{"compound": "Nb2MoRu", "space_group": "Fm-3m, No. 225", "method": "DFT-PBEsol", "V/N [Å^3/atom]": 16}
{"compound": "LaPdZnPb2", "space_group": "I-4m2", "method": "r2SCAN+SOC", "heat of formation [eV atom⁻¹]": -0.5}
{"compound": "rhombohedral Sb", "space_group": "R-3m", "system": "+0.5% biaxial strain in the (11-20) plane", "method": "PBEsol+SOC", "E(ε) − E(0) [meV per atom]": 0.368, "mean in-plane stress σ∥ (positive = tensile) [GPa]": 0.409}
{"compound": "LiHfPtTl", "space_group": "F-43m, No. 216", "method": "DFT (r2SCAN)", "average electron effective mass [mₑ]": 1.17}
{"compound": "WHf3Se8", "space_group": "P-6m2, No. 187", "method": "rVV10", "V/N [Å^3/atom]": 25}
{"compound": "zincblende AlP", "system": "(110)-plane biaxial strain: +1%", "method": "r2SCANh", "V/N [Å^3/atom]": 21}
{"compound": "perovskite KTaO3", "observed": "static permittivity = 239 (298 K)", "method": "DFT (LDA)", "static k value": 129}
{"compound": "Y3PdAg2", "space_group": "P4/mmm, No. 123", "system": "1 GPa", "method": "rev-vdW-DF2", "V/N [Å^3/atom]": 22}